Relaxed structures from a DFT study of these cases:
- Si on Ga's site with added H near the interface of Al2O3 on Al0.25Ga0.75N(0001)
- Si on Ga's site near the interface of Al2O3 on Al0.25Ga0.75N(0001)

They can include metastable forms and reference structures, such as a clean host or a free molecule. Learned potentials proposed many of the starting structures, and made any amorphous part.

A periodic cell (Al71Ga55H4N75O79Si, charge +3), relaxed in r2SCAN:
285
Lattice="11.4785 0 0 -0.4415 11.47 0 -0.3357 -0.4538 23.5157" pbc="T T T"
N 3.498 0.891 0.025
N 2.537 3.997 0.13
N 10.94 4.787 0.107
N 7.837 5.492 0.112
N 0.796 10.093 0.062
N 0.359 1.679 0.208
N 8.719 2.396 0.187
N 4.707 6.286 0.228
N 6.918 8.581 0.199
N 6.536 0.146 0.345
N 1.73 7.077 0.278
N 10.034 7.843 0.329
N 3.945 9.329 0.255
N 9.111 10.921 0.339
N 5.608 3.164 0.448
Ga 2.183 2.173 0.734
Al 5.161 1.378 0.802
Ga 10.487 3.002 0.755
Ga 7.411 3.729 0.758
Ga 4.286 4.495 0.816
Ga 1.207 5.254 0.799
Ga 9.579 6.004 0.81
Ga 6.537 6.764 0.8
Al 3.475 7.582 0.849
Ga 0.351 8.353 0.844
Ga 2.555 10.616 0.757
Ga 10.954 11.333 0.813
Al 8.282 0.706 0.903
Ga 8.664 9.091 0.903
Al 5.662 9.818 0.871
N 5.165 1.368 2.736
N 2.15 2.164 2.711
N 10.515 2.967 2.718
N 3.39 7.557 2.742
N 2.544 10.663 2.728
N 8.241 0.675 2.784
N 7.405 3.727 2.768
N 4.306 4.489 2.786
N 1.23 5.3 2.762
N 9.609 6.012 2.772
N 6.519 6.796 2.767
N 0.39 8.304 2.791
N 8.72 9.088 2.824
N 5.658 9.881 2.763
N 10.945 11.366 2.763
Ga 5.63 3.177 3.343
Al 6.511 0.161 3.366
Al 3.422 0.917 3.36
Ga 0.363 1.69 3.359
Ga 8.755 2.453 3.376
Ga 2.52 3.968 3.355
Ga 10.944 4.746 3.388
Ga 7.841 5.519 3.384
Ga 4.742 6.298 3.369
Al 1.672 7.044 3.377
Ga 10.071 7.808 3.365
Ga 6.955 8.582 3.42
Ga 3.862 9.363 3.352
Ga 0.803 10.106 3.399
Ga 9.167 10.879 3.405
N 6.523 0.17 5.264
N 3.399 0.889 5.273
N 0.309 1.722 5.321
N 8.784 2.467 5.335
N 5.647 3.211 5.304
N 2.54 3.974 5.307
N 7.821 5.545 5.346
N 4.79 6.313 5.325
N 1.651 7.039 5.286
N 10.034 7.834 5.318
N 3.84 9.383 5.308
N 10.918 4.713 5.361
N 7.001 8.56 5.382
N 0.819 10.112 5.359
N 9.172 10.821 5.372
Ga 8.287 0.666 5.932
Ga 5.172 1.417 5.911
Ga 7.42 3.727 5.927
Ga 4.315 4.503 5.896
Ga 9.617 6.046 5.922
Al 6.525 6.806 5.915
Ga 3.417 7.583 5.915
Ga 0.327 8.32 5.93
Al 8.751 9.065 5.933
Ga 5.631 9.858 5.919
Al 2.546 10.621 5.932
Ga 11.391 -0.081 5.96
Ga 2.095 2.186 5.953
Al 10.509 2.96 5.956
Ga 1.222 5.255 5.953
N 4.273 4.493 7.833
N 6.526 6.802 7.799
N 2.553 10.586 7.83
N -0.056 -0.046 7.92
N 8.302 0.68 7.894
N 5.168 1.438 7.861
N 2.061 2.225 7.924
N 10.498 2.931 7.868
N 7.465 3.713 7.88
N 1.251 5.225 7.924
N 9.656 6.164 7.912
N 3.403 7.624 7.866
N 0.204 8.271 7.929
N 8.868 8.981 7.88
N 5.607 9.861 7.87
Ga 5.634 3.237 8.441
Ga 4.74 6.298 8.415
Ga 6.509 0.183 8.504
Ga 3.392 0.915 8.516
Al 0.337 1.698 8.55
Al 8.761 2.441 8.467
Al 2.576 3.963 8.482
Ga 10.921 4.74 8.516
Ga 7.838 5.542 8.477
Ga 1.663 7.041 8.513
Si 10.065 7.795 8.505
Ga 6.967 8.591 8.451
Al 3.857 9.371 8.475
Ga 0.793 10.099 8.545
Ga 9.222 10.878 8.508
N 4.765 6.282 10.325
N 10.063 7.769 10.282
N 8.783 2.457 10.353
N 5.611 3.271 10.367
N 2.658 3.977 10.384
N 7.816 5.54 10.409
N 6.941 8.693 10.37
N 3.857 9.411 10.361
N 9.219 10.885 10.446
N 6.467 0.205 10.466
N 3.369 0.886 10.476
N 0.307 1.683 10.49
N 10.879 4.707 10.472
N 1.691 7.029 10.468
N 0.844 10.043 10.492
Ga 7.409 3.715 10.91
Ga 1.249 5.198 10.892
Ga 8.28 0.681 11.049
Ga 5.123 1.515 11.028
Al 10.469 2.933 11.047
Al 4.388 4.562 10.981
Ga 6.494 6.854 10.966
Ga 3.495 7.599 10.977
Ga 8.74 9.109 10.977
Al 5.591 9.903 10.993
Ga 2.09 2.227 11.071
Ga 0.349 8.261 11.121
Al 2.555 10.593 11.106
Ga -0.053 -0.175 11.197
Ga 9.545 6.005 11.152
H 8.317 0.638 12.6
O 7.354 3.365 12.732
O 4.772 4.778 12.726
O 1.188 4.994 12.712
O 6.6 7.345 12.717
O 5.332 9.908 12.724
O 4.744 2.027 12.832
O 3.873 7.474 12.772
O 9.098 8.92 12.769
O 10.42 2.986 12.861
O 2.581 10.762 12.889
O 1.873 2.423 12.983
O 9.034 6.12 12.966
O 0.227 7.864 12.991
O -0.249 10.727 12.984
Al 8.158 7.642 13.549
Al 5.704 3.394 13.606
Al 8.777 2.865 13.735
Al 0.525 3.576 13.666
Al 5.318 8.298 13.696
Al 4 6.026 13.797
Al 0.858 6.384 13.766
Al 4.155 10.741 13.827
Al 10.58 9.174 13.945
Al 3.326 2.165 13.97
Al 1.146 11.14 14.178
O 8.701 1.271 14.563
O -0.338 5.359 14.582
O 2.415 6.18 14.65
O 6.974 8.574 14.735
O 5.57 0.399 14.793
O 4.149 3.563 14.794
Al 9.367 5.717 14.765
O 5.112 6.778 14.908
O 4.238 9.31 14.859
O 3.125 0.661 14.953
O 9.061 3.961 15.037
O 9.635 7.611 14.957
O 0.449 0.784 15.069
O 6.715 2.917 15.057
O 0.744 9.624 15.102
O 9.467 10.188 15.085
Al 10.17 0.436 15.238
Al 7.06 1.094 15.417
O 0.858 3.353 15.398
O 7.56 5.88 15.445
Al 8 9.555 15.836
Al 6.522 7.238 15.99
Al 7.529 4.166 16.124
Al 4.537 0.745 16.317
Al -0.11 4.747 16.325
Al 2.355 6.364 16.418
O 7.29 11.035 16.405
Al 0.526 1.934 16.531
Al 4.346 3.882 16.531
Al 4.031 9.037 16.549
O 2.516 8.111 16.744
O 10.279 1.299 16.756
O 9.751 5.702 16.803
Al 0.988 9.122 16.771
O 0.74 6.149 16.881
Al 9.662 7.485 16.889
O 6.151 1.355 17.019
O 3.798 2.27 17.029
O 7.997 8.167 16.958
O 5.937 4.501 17.105
O 5.323 7.964 17.21
O 3.263 5.109 17.278
O 10.802 8.799 17.302
O 3.948 10.674 17.291
O -0.211 3.416 17.55
O 8.472 3.726 17.649
Al 7.158 0.304 17.922
Al 9.593 2.399 17.947
O 1.514 1.316 17.972
O 1.567 9.822 18.367
Al 9.079 5.268 18.54
Al 3.106 2.181 18.629
O 8.461 1.139 18.672
Al 5.9 4.628 18.888
O 9.721 7.117 18.862
Al 5.067 7.609 18.93
Al 10.26 9.215 18.979
Al 1.501 -0.092 19.122
O 5.89 10.734 19.091
O 2.099 3.578 19.197
Al 2.927 5.221 19.215
O 8.663 10.038 19.22
Al 4.071 10.589 19.202
O -0.649 10.934 19.203
O 4.819 3.245 19.34
Al 0.261 3.375 19.338
O 4.657 5.937 19.272
O 3.741 8.745 19.268
O 1.683 6.56 19.36
O 3.393 0.575 19.473
O 10.553 2.064 19.477
O 10.62 4.839 19.517
Al 1.943 8.368 19.521
Al 9.822 0.404 19.574
O 7.497 5.133 19.552
Al -0.185 6.581 19.697
Al 7.087 9.626 19.737
O 6.488 8.024 19.814
O 0.112 8.438 19.954
O 1.594 -0.322 21.031
Al 5.189 2.894 21.041
O 0.554 3.527 21.223
O 3.054 5.03 21.15
O 3.983 10.541 21.186
O 9.242 0.539 21.303
O 2.042 8.594 21.345
O 6.611 1.985 21.362
Al 3.212 0.396 21.547
O 3.519 2.253 21.477
O 8.89 3.752 21.473
O 5.759 4.62 21.468
Al 7.556 5.03 21.476
O 10.805 6.286 21.463
O 7.213 9.674 21.514
O 7.992 6.812 21.62
O 4.813 7.54 21.612
O 10.002 9.194 21.625
Al 0.468 9.523 21.622
Al 10.574 4.459 21.691
Al 8.289 2.033 21.803
Al 2.252 3.562 21.754
Al 6.609 7.985 21.752
Al 4.456 5.799 21.867
Al 3.666 8.925 21.894
Al 9.611 7.454 22.012
Al 8.73 10.394 22.031
H 0.021 1.203 22.701
H 6.213 -0.314 22.833
H 1.358 6.65 22.772

A periodic cell (Al71Ga55H4N75O79Si, charge +1), relaxed in HSE06:
285
Lattice="11.4785 0 0 -0.4415 11.47 0 -0.3357 -0.4538 23.5157" pbc="T T T"
N 3.485 0.887 0.024
N 5.572 3.18 0.06
N 2.524 4.001 0.127
N 10.945 4.795 0.124
N 7.835 5.496 0.083
N 0.797 10.094 0.074
N 0.351 1.683 0.218
N 8.718 2.4 0.168
N 4.705 6.292 0.219
N 6.914 8.594 0.198
N 6.53 0.164 0.334
N 1.729 7.082 0.293
N 10.034 7.845 0.338
N 3.939 9.331 0.263
N 9.11 10.924 0.338
Al 5.168 1.46 0.733
Ga 2.179 2.18 0.727
Ga 7.341 3.72 0.693
Ga 10.47 3.008 0.759
Ga 4.315 4.464 0.772
Ga 1.216 5.255 0.81
Ga 9.564 5.999 0.809
Ga 6.533 6.765 0.788
Ga 2.56 10.627 0.764
Ga 10.951 11.34 0.817
Al 8.278 0.719 0.89
Al 3.48 7.575 0.855
Ga 0.351 8.355 0.853
Ga 8.658 9.097 0.901
Al 5.658 9.836 0.868
N 5.163 1.393 2.684
N 2.145 2.17 2.709
N 10.508 2.973 2.72
N 7.391 3.727 2.704
N 4.307 4.491 2.738
N 3.388 7.561 2.748
N 2.542 10.668 2.733
N 8.236 0.681 2.775
N 1.229 5.304 2.772
N 9.603 6.013 2.771
N 6.516 6.8 2.754
N 0.386 8.309 2.801
N 8.715 9.092 2.823
N 5.653 9.889 2.761
N 10.94 11.37 2.769
Al 6.494 0.183 3.34
Al 3.435 0.931 3.339
Ga 5.63 3.193 3.32
Ga 2.541 3.975 3.344
Ga 3.86 9.367 3.349
Ga 0.358 1.7 3.355
Ga 8.727 2.475 3.356
Ga 10.939 4.75 3.384
Ga 7.825 5.503 3.361
Ga 4.743 6.283 3.352
Al 1.671 7.046 3.379
Ga 10.061 7.807 3.361
Ga 6.948 8.579 3.411
Ga 0.802 10.114 3.402
Ga 9.155 10.886 3.4
N 6.517 0.177 5.247
N 3.397 0.894 5.263
N 0.304 1.725 5.321
N 8.778 2.471 5.323
N 5.641 3.215 5.287
N 2.536 3.977 5.302
N 7.815 5.548 5.334
N 4.786 6.316 5.317
N 1.648 7.042 5.292
N 10.03 7.837 5.318
N 3.837 9.387 5.307
N 10.912 4.718 5.363
N 6.995 8.563 5.379
N 0.815 10.117 5.364
N 9.167 10.825 5.371
Ga 8.28 0.676 5.922
Ga 5.17 1.428 5.898
Ga 2.092 2.192 5.943
Al 10.496 2.962 5.947
Ga 7.412 3.731 5.913
Ga 4.314 4.505 5.886
Ga 1.219 5.25 5.946
Ga 9.602 6.046 5.913
Al 6.52 6.804 5.907
Ga 3.421 7.584 5.911
Ga 0.322 8.322 5.926
Al 8.746 9.067 5.927
Ga 5.629 9.869 5.91
Al 2.546 10.628 5.924
Ga 11.385 -0.075 5.958
N 4.267 4.495 7.83
N 6.521 6.805 7.798
N 2.549 10.589 7.829
N -0.059 -0.043 7.919
N 8.295 0.683 7.887
N 5.161 1.441 7.853
N 2.056 2.227 7.923
N 10.493 2.934 7.863
N 7.455 3.717 7.872
N 1.246 5.227 7.925
N 9.65 6.166 7.91
N 3.399 7.627 7.869
N 0.198 8.273 7.932
N 8.863 8.982 7.879
N 5.602 9.865 7.863
Ga 5.628 3.238 8.436
Ga 4.737 6.296 8.412
Ga 6.958 8.594 8.443
Ga 6.501 0.189 8.505
Ga 3.391 0.919 8.51
Al 0.33 1.704 8.545
Al 8.751 2.446 8.461
Al 2.573 3.966 8.478
Ga 10.914 4.74 8.509
Ga 7.831 5.541 8.471
Ga 1.659 7.041 8.51
Si 10.057 7.796 8.5
Al 3.856 9.375 8.469
Ga 0.789 10.103 8.542
Ga 9.215 10.886 8.507
N 8.776 2.47 10.34
N 4.763 6.279 10.329
N 10.058 7.768 10.28
N 5.603 3.271 10.369
N 2.651 3.979 10.386
N 7.807 5.541 10.408
N 6.937 8.698 10.365
N 3.854 9.414 10.36
N 9.217 10.885 10.44
N 6.461 0.207 10.462
N 3.364 0.889 10.476
N 0.301 1.686 10.492
N 10.871 4.71 10.469
N 1.688 7.028 10.469
N 0.844 10.042 10.493
Ga 7.401 3.713 10.914
Ga 1.239 5.197 10.891
Ga 5.12 1.515 11.027
Al 10.455 2.934 11.044
Al 4.382 4.559 10.987
Ga 6.493 6.864 10.963
Ga 3.495 7.601 10.97
Ga 8.736 9.115 10.969
Al 5.589 9.913 10.99
Ga 8.278 0.691 11.058
Ga 2.085 2.23 11.072
Ga 9.532 6.003 11.15
Ga 0.344 8.258 11.119
Al 2.554 10.6 11.109
Ga -0.06 -0.176 11.19
H 8.334 0.696 12.595
O 7.335 3.364 12.741
O 4.742 4.764 12.747
O 1.162 4.987 12.711
O 6.609 7.355 12.715
O 5.329 9.915 12.726
O 4.735 2.023 12.838
O 3.885 7.484 12.765
O 9.108 8.92 12.762
O 10.404 2.981 12.861
O 2.588 10.776 12.899
O 1.876 2.427 12.987
O 9.024 6.12 12.972
O 0.224 7.856 12.994
O -0.236 10.723 12.979
Al 8.17 7.648 13.547
Al 5.691 3.38 13.628
Al 8.752 2.849 13.749
Al 0.507 3.567 13.668
Al 5.329 8.304 13.695
Al 4.003 6.045 13.793
Al 0.842 6.37 13.773
Al 4.16 10.745 13.841
Al 10.585 9.185 13.938
Al 3.325 2.156 13.984
Al 1.143 11.141 14.187
O 8.7 1.277 14.613
O -0.358 5.347 14.579
O 2.416 6.175 14.634
O 6.983 8.569 14.735
O 5.558 0.406 14.813
O 4.159 3.521 14.841
Al 9.343 5.706 14.785
O 5.116 6.789 14.902
O 4.254 9.312 14.866
O 3.118 0.665 14.976
O 9.032 3.96 15.039
O 9.608 7.604 14.96
O 0.453 0.783 15.071
O 6.709 2.912 15.074
O 0.739 9.619 15.1
O 9.475 10.193 15.079
Al 10.175 0.444 15.257
Al 7.059 1.084 15.435
O 0.845 3.346 15.396
O 7.531 5.858 15.504
Al 8.017 9.545 15.831
Al 6.523 7.243 15.998
Al 7.511 4.145 16.173
Al -0.113 4.742 16.323
Al 4.533 0.751 16.357
Al 2.364 6.351 16.41
O 7.29 11.013 16.405
Al 0.555 1.929 16.559
Al 4.356 3.858 16.585
Al 4.038 9.031 16.557
O 2.522 8.102 16.718
O 10.314 1.291 16.772
O 9.751 5.691 16.798
O 0.741 6.156 16.84
Al 0.988 9.096 16.763
Al 9.652 7.468 16.906
O 6.167 1.334 17.033
O 7.995 8.168 16.959
O 3.825 2.26 17.128
O 5.937 4.421 17.219
O 5.32 7.947 17.217
O 3.268 5.111 17.279
O 10.8 8.784 17.291
O 3.961 10.661 17.299
O -0.197 3.417 17.552
O 8.498 3.709 17.659
Al 7.174 0.284 17.931
O 1.518 1.329 17.997
Al 9.616 2.388 17.951
O 1.558 9.8 18.352
O 8.495 1.106 18.649
Al 9.081 5.246 18.557
Al 3.259 2.232 18.805
O 9.725 7.103 18.846
Al 5.065 7.586 18.941
Al 5.887 4.548 19.042
Al 10.283 9.223 18.967
Al 1.524 -0.087 19.098
O 5.905 10.708 19.09
O 2.106 3.593 19.217
Al 2.924 5.223 19.245
O 8.684 10.017 19.225
Al 4.086 10.57 19.217
O -0.634 10.933 19.181
Al 0.277 3.369 19.339
O 4.646 5.921 19.295
O 3.736 8.732 19.259
O 1.676 6.563 19.351
O 3.396 0.524 19.472
O 10.556 2.068 19.48
O 4.785 3.197 19.526
O 10.64 4.843 19.499
Al 1.937 8.367 19.525
Al 9.846 0.4 19.573
O 7.524 5.116 19.575
Al -0.192 6.575 19.696
Al 7.107 9.608 19.737
O 6.482 8.02 19.817
O 0.107 8.43 19.953
O 1.581 -0.349 21.02
O 6.704 2.004 21.236
O 0.541 3.532 21.223
O 3.039 5.042 21.178
O 3.976 10.527 21.195
O 9.284 0.53 21.299
O 2.037 8.585 21.347
O 3.402 2.203 21.435
Al 5.215 2.859 21.41
O 5.782 4.68 21.433
Al 3.178 0.374 21.548
O 8.924 3.767 21.487
Al 7.579 5.043 21.513
O 10.801 6.288 21.461
O 7.231 9.673 21.508
O 8.006 6.841 21.615
O 4.812 7.556 21.61
O 10.019 9.196 21.639
Al 0.467 9.519 21.632
Al 10.583 4.465 21.716
Al 8.321 2.039 21.783
Al 2.235 3.557 21.753
Al 6.613 7.991 21.761
Al 4.459 5.812 21.863
Al 3.658 8.92 21.907
Al 9.617 7.459 22.023
Al 8.742 10.395 22.031
H 0.005 1.206 22.714
H 6.224 -0.311 22.826
H 1.365 6.65 22.789

A periodic cell (Al71Ga55H4N75O79Si, charge -1), relaxed in HSE06:
285
Lattice="11.4785 0 0 -0.4415 11.47 0 -0.3357 -0.4538 23.5157" pbc="T T T"
N 3.485 0.888 0.012
N 5.57 3.183 0.036
N 2.522 4.002 0.119
N 10.943 4.8 0.114
N 7.833 5.5 0.065
N 0.794 10.098 0.059
N 0.348 1.69 0.197
N 8.717 2.403 0.152
N 4.701 6.296 0.201
N 6.908 8.599 0.182
N 6.527 0.167 0.319
N 1.726 7.086 0.277
N 10.031 7.851 0.318
N 3.939 9.332 0.252
N 9.106 10.93 0.321
Al 5.166 1.462 0.732
Ga 2.174 2.18 0.724
Ga 7.342 3.724 0.693
Ga 10.468 3.012 0.758
Ga 4.314 4.47 0.767
Ga 1.213 5.26 0.809
Ga 9.561 6.007 0.807
Ga 6.527 6.769 0.785
Ga 2.559 10.627 0.762
Ga 10.947 11.348 0.809
Al 8.274 0.724 0.886
Al 3.476 7.577 0.851
Ga 0.346 8.359 0.85
Ga 8.655 9.102 0.893
Al 5.654 9.84 0.868
N 5.16 1.399 2.672
N 2.143 2.167 2.691
N 10.505 2.98 2.705
N 7.389 3.732 2.686
N 4.312 4.496 2.718
N 6.504 6.805 2.734
N 3.381 7.564 2.733
N 5.643 9.896 2.749
N 2.542 10.671 2.717
N 10.935 11.383 2.745
N 8.228 0.692 2.759
N 1.228 5.307 2.756
N 9.595 6.022 2.753
N 0.377 8.318 2.784
N 8.704 9.103 2.799
Al 6.492 0.186 3.346
Al 3.433 0.932 3.34
Ga 5.631 3.199 3.326
Ga 2.546 3.974 3.331
Ga 0.353 1.708 3.362
Ga 8.727 2.483 3.365
Ga 10.932 4.759 3.386
Ga 7.815 5.512 3.361
Ga 4.734 6.291 3.364
Al 1.662 7.054 3.38
Ga 10.045 7.821 3.371
Ga 6.94 8.586 3.414
Ga 3.853 9.365 3.362
Ga 0.795 10.128 3.395
Ga 9.15 10.895 3.399
N 6.513 0.178 5.243
N 3.401 0.893 5.255
N 0.304 1.745 5.315
N 8.782 2.49 5.319
N 5.646 3.215 5.28
N 2.555 3.962 5.264
N 10.906 4.734 5.339
N 7.792 5.556 5.311
N 4.764 6.32 5.317
N 1.627 7.049 5.272
N 10.002 7.861 5.299
N 6.968 8.565 5.35
N 3.818 9.379 5.308
N 0.811 10.147 5.33
N 9.164 10.852 5.337
Ga 8.282 0.687 5.937
Ga 5.173 1.429 5.904
Ga 2.094 2.193 5.947
Ga 7.415 3.745 5.926
Ga 4.315 4.504 5.895
Ga 1.233 5.238 5.923
Ga 9.584 6.072 5.916
Al 6.504 6.818 5.917
Ga 0.293 8.354 5.921
Ga 5.616 9.864 5.928
Al 2.535 10.629 5.929
Ga 11.372 -0.064 5.966
Al 10.501 2.99 5.97
Ga 3.38 7.577 5.954
Al 8.718 9.098 5.983
N 4.304 4.478 7.835
N 1.356 5.1 7.839
N 6.484 6.821 7.799
N 0.221 8.413 7.847
N 8.695 9.149 7.821
N 2.538 10.59 7.829
N -0.083 -0.002 7.917
N 8.275 0.746 7.887
N 5.162 1.445 7.855
N 2.077 2.19 7.925
N 10.512 2.965 7.879
N 7.456 3.732 7.878
N 9.579 6.105 7.859
N 3.338 7.594 7.907
N 5.537 9.873 7.869
Ga 5.655 3.233 8.439
Ga 4.716 6.305 8.418
Ga 6.978 8.636 8.416
Ga 6.504 0.182 8.489
Ga 3.403 0.893 8.505
Al 0.324 1.719 8.538
Al 8.77 2.478 8.464
Al 2.622 3.917 8.47
Ga 7.818 5.574 8.462
Al 3.815 9.348 8.476
Ga 0.757 10.129 8.527
Ga 9.176 10.862 8.471
Ga 11.004 4.818 8.552
Ga 1.527 6.934 8.584
Si 10.589 7.315 8.713
N 4.787 6.267 10.343
N 8.781 2.464 10.353
N 5.618 3.265 10.381
N 2.665 3.963 10.396
N 7.83 5.539 10.416
N 10.09 7.739 10.38
N 6.934 8.692 10.367
N 3.86 9.409 10.377
N 9.222 10.888 10.438
N 6.468 0.199 10.458
N 3.382 0.876 10.481
N 0.316 1.667 10.5
N 10.887 4.648 10.547
N 0.853 10.029 10.503
N 1.759 7.005 10.592
Ga 7.419 3.716 10.912
Ga 1.244 5.181 10.926
Ga 6.519 6.868 10.947
Ga 8.761 9.094 10.906
Ga 8.287 0.677 11.046
Ga 5.138 1.504 11.015
Al 4.394 4.555 10.987
Ga 3.533 7.592 10.993
Al 5.602 9.902 10.975
Ga 2.097 2.211 11.051
Al 10.462 2.895 11.059
Al 2.56 10.589 11.108
Ga -0.059 -0.197 11.17
Ga 9.56 5.971 11.18
Ga 0.387 8.234 11.163
H 8.31 0.721 12.589
O 6.625 7.334 12.723
O 5.357 9.901 12.725
O 4.762 2.014 12.845
O 7.351 3.378 12.755
O 4.741 4.754 12.761
O 1.166 4.938 12.762
O 3.922 7.486 12.797
O 9.113 8.934 12.757
O 10.419 2.925 12.896
O 2.608 10.783 12.913
O 1.899 2.378 12.991
O 9.023 6.11 13.005
O -0.223 10.723 12.988
O 0.24 7.861 13.059
Al 8.185 7.657 13.527
Al 5.705 3.381 13.621
Al 0.542 3.485 13.657
Al 5.356 8.286 13.689
Al 8.765 2.844 13.754
Al 4.013 6.042 13.805
Al 0.846 6.348 13.786
Al 4.188 10.715 13.823
Al 10.585 9.196 13.913
Al 3.356 2.138 13.978
Al 1.153 11.154 14.186
O 8.696 1.277 14.632
O -0.37 5.404 14.635
O 2.424 6.171 14.654
O 6.987 8.559 14.742
O 5.549 0.393 14.814
Al 9.332 5.712 14.794
O 4.165 3.506 14.851
O 5.127 6.767 14.927
O 4.272 9.298 14.869
O 3.107 0.684 15.008
O 9.576 7.613 14.986
O 0.449 0.804 15.058
O 6.704 2.906 15.085
O 9.036 3.957 15.053
O 0.764 9.656 15.128
O 9.486 10.195 15.086
Al 10.178 0.446 15.249
Al 7.051 1.078 15.43
O 0.838 3.351 15.399
O 7.534 5.845 15.551
Al 8.026 9.536 15.823
Al 6.526 7.239 16.005
Al 7.511 4.132 16.184
Al -0.119 4.743 16.328
Al 4.517 0.743 16.352
Al 2.364 6.337 16.424
O 7.284 10.999 16.398
Al 0.554 1.927 16.554
Al 4.364 3.846 16.589
Al 4.037 9.019 16.553
O 2.519 8.092 16.731
O 10.32 1.273 16.777
O 9.75 5.698 16.837
Al 0.996 9.109 16.771
O 0.762 6.112 16.912
Al 9.642 7.476 16.906
O 6.159 1.32 17.03
O 7.989 8.181 16.981
O 3.827 2.255 17.145
O 5.939 4.399 17.239
O 5.319 7.944 17.224
O 3.285 5.104 17.289
O 10.812 8.772 17.298
O 3.956 10.651 17.297
O -0.208 3.406 17.55
O 8.499 3.698 17.669
Al 7.174 0.271 17.919
Al 9.619 2.379 17.946
O 1.509 1.323 17.997
O 1.568 9.802 18.362
O 8.493 1.098 18.639
Al 9.081 5.243 18.559
Al 3.269 2.234 18.82
O 9.726 7.13 18.872
Al 5.065 7.582 18.944
Al 10.276 9.198 18.977
Al 1.519 -0.088 19.099
Al 5.888 4.544 19.057
O 5.903 10.701 19.083
O 2.102 3.59 19.211
Al 2.927 5.217 19.242
O 8.681 10.016 19.213
Al 4.083 10.567 19.21
O -0.635 10.916 19.183
Al 0.273 3.365 19.333
O 4.648 5.92 19.302
O 3.74 8.73 19.261
O 1.69 6.563 19.371
O 3.397 0.522 19.468
O 10.555 2.06 19.479
O 4.782 3.196 19.537
O 10.642 4.846 19.492
Al 1.944 8.367 19.529
Al 9.844 0.388 19.562
O 7.528 5.119 19.575
Al -0.182 6.574 19.69
Al 7.107 9.6 19.724
O 6.487 8.013 19.81
O 0.121 8.428 19.956
O 1.58 -0.345 21.014
O 6.707 2.009 21.22
O 0.539 3.532 21.215
O 3.042 5.033 21.171
O 3.978 10.529 21.187
O 9.278 0.528 21.284
O 2.044 8.593 21.345
O 3.394 2.2 21.422
Al 5.217 2.858 21.428
O 5.785 4.683 21.419
Al 3.177 0.373 21.549
O 8.927 3.768 21.475
Al 7.581 5.046 21.52
O 10.804 6.287 21.453
O 7.228 9.674 21.493
O 8.007 6.844 21.604
O 4.811 7.558 21.594
O 10.013 9.198 21.614
Al 0.469 9.521 21.629
Al 10.584 4.466 21.717
Al 8.321 2.041 21.776
Al 2.231 3.555 21.753
Al 6.613 7.993 21.759
Al 4.459 5.813 21.853
Al 3.663 8.924 21.906
Al 9.618 7.46 22.01
Al 8.738 10.396 22.022
H 0.003 1.216 22.693
H 6.22 -0.308 22.811
H 1.361 6.654 22.775
